{"compound": "reaction Ru(PhEt)(chd)* → Ru(PhEt)* + chd* on Ru(10-15) precovered with 1.2 PhEt per nm²", "system": "1.69 nm² cell, PhEt: ethylbenzene, chd: 1,3-cyclohexadiene", "method": "harmonic transition-state theory on r2SCAN+rVV10//rev-vdW-DF2", "remark": "the same calculation in rev-vdW-DF2 missed its lab check on clean surfaces' barriers; an adsorbate's ring lies on the surface, and has nearly left its metal; close to its periodic image, so may depend on the cell's size; may be too fast, as any rise to the separated fragments isn't counted", "log10 of the forward rate constant in s⁻¹ (200 °C)": 7.6, "log10 of the forward rate constant in s⁻¹ (300 °C)": 8.5, "log10 of the forward rate constant in s⁻¹ (400 °C)": 9.2}
{"compound": "the reaction Ir(EtCp)(CO)2* → Ir(cyclo[C(CHCH3)CHCHCHCH])(CO)2* + H* on Ir(111) precovered with 5.6 CO per nm²", "system": "1.61 nm² cell", "method": "harmonic transition-state theory on r2SCAN+rVV10//rev-vdW-DF2", "remark": "the same calculation in rev-vdW-DF2 missed its lab check on clean surfaces' barriers; may be too fast, as any rise to the separated fragments isn't counted", "log10 of the forward rate constant in s⁻¹ (200 °C)": 7.1, "log10 of the forward rate constant in s⁻¹ (300 °C)": 8.1, "log10 of the forward rate constant in s⁻¹ (400 °C)": 8.7}
{"compound": "surface step MoI₄* + Zn* → MoI₃* + ZnI* on an Mo(110) slab carrying 14.3 preadsorbed Zn atoms per nm²", "system": "1.12 nm² cell", "method": "harmonic transition-state theory on r2SCAN+rVV10//rev-vdW-DF2", "remark": "the same calculation in rev-vdW-DF2 missed its lab check on clean surfaces' barriers; the path's real top is probably higher; only an estimate, as no saddle converged; may be too fast, as any rise to the separated fragments isn't counted", "log10 of the forward rate constant in s⁻¹ (200 °C, per site at unit coverages)": 10.6, "log10 of the forward rate constant in s⁻¹ (300 °C, per site at unit coverages)": 10.9, "log10 of the forward rate constant in s⁻¹ (400 °C, per site at unit coverages)": 11.2}